Simulation summary

[DFT (PBE)] GeLa2O7Si (space group No. 8): average distance from the La site to its 6 nearest neighbors = 2.434 Å